Simulation summary

| Formula | Symmetry | Method | Remark | Theoretical in-gap extent of unoccupied surface states below the bulk CBM [eV] | Theoretical extension of filled surface states into the gap from the valence band edge [eV] | Theoretical energy range of the band gap covered by surface states [eV] |
|---|---|---|---|---|---|---|
| orthorhombic ordered CdTe₀.₇₅Se₀.₂₅ | Pmm2 | a search for surface states (r²SCAN+rVV10) | may differ on a face or cut of like energy | 0.00 | 0.00 | 0.00 |
| orthorhombic ordered Mg₅.₇₅Zn₀.₂₅SbAsN₂ | Pmm2 | a search for surface states (r²SCAN) | - | 0.00 | 0.00 | 0.00 |
| hexagonal As₂Mg₂Sr | P6₃/mmc | a search for surface states (r²SCAN) | may differ on a face or cut of like energy | 0.03 | 0.00 | 0.03 |
| hexagonal ClMgSbSr | P6₃mc | a search for surface states (r²SCAN+rVV10) | - | 0.03 | 0.00 | 0.03 |
| orthorhombic AlIn₂P₃ | Cmc2₁ | a search for surface states (r²SCAN) | may differ on a face or cut of like energy | 0.00 | 0.00 | 0.00 |
| SrC2 | P42/mmc | a search for surface states (r²SCAN) | - | 0.00 | 0.00 | 0.00 |
| monoclinic InMg₄SbTe₄ | Cm | a search for surface states (r²SCAN) | may differ on a face or cut of like energy | 0.00 | 0.04 | 0.04 |
| cubic ordered Cd₀.₁₂₅Zn₀.₈₇₅Se | F4̄3m | a search for surface states (r²SCAN) | - | 0.00 | 0.01 | 0.01 |
| RaAgAuGeS4 | P21 | a search for surface states (r²SCAN) | - | 0.00 | 0.00 | 0.00 |